Simulation summary

r2SCAN shifted to the HSE06 gap gives Rb3(SO4)F (space group I4/mcm) a photon energy hν at the 1 per micron onset of direct absorption of 8.12 eV, a calculated onset energy in excess of the band gap Eg of 1.05 eV, a photon energy hν at the 10 per micron onset of direct absorption of 9.05 eV, an α_dir(589 nm) of 0.00 per μm and an ideal solar cell efficiency η (thickness L = 0.5 μm, direct absorption) of 0.0 %. r2SCAN meta-GGA predicts that Mn7N2Sn (space group No. 123) has a Mn 3d PDOS at EF (states/eV/Mn atom) of 0.52, a Sn 5s PDOS at EF (states/eV/Sn atom) of 0.019, a Sn 5p PDOS at EF (states/eV/Sn atom) of 0.30 and a N 2p PDOS at EF (states/eV/N atom) of 0.082. r2SCAN+rVV10 gives P2S7 (space group No. 2) an electron effective mass of 1.70 m0. r2SCAN meta-GGA predicts that GeMnMo (space group No. 139) has a ħω_p of 2.65 eV, a vF,rms of 2.95 ×10⁵ m/s, a ρλ of 22.6 ×10⁻¹⁶ Ω m², a lowest plasma frequency ωp of 1.36 eV, a maximum plasma frequency of 3.10 eV and a ρ0λ along the best axis of 16.8 ×10⁻¹⁶ Ω m². r2SCAN meta-GGA gives BaPd3Si2 (space group No. 191) a DOS at EF of 0.59 per eV per atom. r2SCAN shifted to the HSE06 gap predicts that CuLa2S5Sb (space group No. 46) has a refractive index along the a axis at 589 nm of 3.48, a refractive index at 589 nm for light polarized along b of 3.33 and a real part of the refractive index for E ∥ c at 589 nm of 3.28. r2SCAN meta-GGA gives LiN7P4 (space group No. 31) a formation energy of -0.60 eV/atom. r2SCAN+rVV10 gives B2C8CuN8 (space group No. 12) a mean Cu Bader volume of 8.9 Å³, a mean B Bader volume of 1.9 Å³, a mean C Bader volume of 12.1 Å³ and a mean N Bader volume of 20.7 Å³. r2SCAN meta-GGA gives GaGdPd2 (space group No. 62) a formation energy of -0.89 eV/atom. r2SCAN shifted to the HSE06 gap gives As2ClO10Y5 (space group No. 12) a photon energy hν at the 1 per micron onset of direct absorption of 4.48 eV, a calculated onset energy in excess of the band gap Eg of 0.15 eV, a photon energy hν at the 10 per micron onset of direct absorption of 4.55 eV, an α_dir(589 nm) of 0.00 per μm and an ideal solar cell efficiency η (thickness L = 0.5 μm, direct absorption) of 0.0 %. r2SCAN meta-GGA gives B2CoFe (space group No. 26) an elastic stiffness C44 of 137 GPa, an elastic stiffness C55 of 188 GPa and an elastic stiffness C66 of 209 GPa. r2SCAN meta-GGA predicts that Ni3S2 (space group R32) has a B0 of 139 GPa. r2SCAN meta-GGA predicts that Ga5MgPd6 (space group No. 65) has a formation energy of -0.62 eV/atom. r2SCAN meta-GGA gives NiPtRhTa (space group No. 119) a B0 of 270 GPa. r2SCAN meta-GGA predicts that La2NiPd3Al2 (space group P3m1) has a width of the photon-energy range with hyperbolic dispersion of 0.00 eV and an average interband ε₂ between 800 and 2500 nm of 31. r2SCAN meta-GGA predicts that Cd2Cs2O3 (space group No. 14) has an E(VB) − E(VB−1) of 0.06 eV.